Computed values

Calculations on BaAgBi₂ (P4/nmm, #129) with r2SCAN+rVV10 yield a (ρλ)_max (worst transport axis) of 61.6 ×10⁻¹⁶ Ω m².